DFT results

Crystal; Case; Method; Remark; Final-state (screening) contribution to the O 1s binding energy shift from the substrate line [eV]
hydroxylated (0001) slab of wurtzite ZnO (bridging OH: 5.6 nm⁻²); "surface O atom (bonded to Zn, and to Mo of the adsorbate; 0.6 Å above the adsorbate-free surface's top heavy atom) beside the adsorbed product of the step O-H* + MoO2Cl2 → O-MoO2Cl* + HCl, at a coverage of 0.92/nm²"; r²SCAN ΔSCF on r²SCAN+rVV10 geometries; "its lab check passed, but had no case like this; the slab has an unscreened polarization field; the product may have lower forms"; -0.03